Calculated properties

| formula | space group | functional | volume [Å³ per atom] |
|---|---|---|---|
| MgMnAsO6 | P-31c | r²SCAN+U | 10 |